First-principles data

formula & symmetry & case & theory & result & experimental value \\
\hline
MgZnO$_{2}$ & Cm & neutral missing Zn atom, 32-atom simulation cell, +3% equibiaxial strain parallel to (11-20) & DFT-LDA & theoretical largest energy gap near the Fermi level 1.965 eV; theoretical electronic gap between occupied and empty levels 0.000 eV & Mg0.5Zn0.5O (alloy): band gap 4.5 eV (film) \\
CoNiSi$_{2}$(100) surface & P2$_{1}$ & 13.2 Å slab & DFT-LDA & N(E) within ~0.2 eV of E$_{F}$ 0.336 states/eV per atom & - \\